Computed values

Crystal & Symmetry & Case & Theory & Result \\
\hline
Y2AsO2 & P42/mnm & - & r²SCAN & formation energy -2.97 eV per atom \\
Co4IrPd4 & I4/mmm & (001) surface & r²SCAN & adsorption energy of O by r2SCAN 1.21 eV \\
trigonal Mg$_7$Be$_{16}$N$_{15}$ & No. 162 & neutral V$_{\mathrm{N}}$ center, N-rich conditions & r²SCAN & formation energy 5.13 eV \\
monoclinic NaSr$_2$YMg$_8$N$_8$ & No. 12 & - & DD-RSH-CAM with spin-orbit coupling & calculated band gap 3.41 eV \\
ScAl9N10 & P3m1 & - & r²SCAN & formation energy -1.63 eV per atom \\
A15 Mo$_3$Ge & - & - & r²SCAN & volume 15.0 Å³ per atom \\
tetragonal BiAlO$_4$ & No. 113 & neutral V$_{\mathrm{O}}$ center & r²SCAN & change of the net moment by a vacancy 0.00 μB \\
triclinic Mg$_{23}$RuW$_8$O$_{48}$ & No. 1 & - & r²SCANh & formation energy -2.65 eV per atom \\
monoclinic RbAgMgSnO$_4$ & No. 14 & (11$\bar{1}$) slab & r²SCAN & surface energy 0.68 J/m² \\
trigonal Ni$_2$Pt$_7$ & No. 162 & (0001) slab, slab: large & RPBE & adsorption energy of H by RPBE -0.11 eV; adsorption energy of S by RPBE -0.85 eV; adsorption energy of H less that of S by RPBE 0.74 eV \\
Ti8TaW11N20 & Pm & - & r²SCAN & formation energy -1.08 eV per atom \\
tetragonal Sr$_{15}$B$_4$N$_{14}$ & No. 75 & - & r²SCAN & density 4.20 g/cm³; energy above competing phases 48 meV/atom; cohesive energy 4.59 eV/atom \\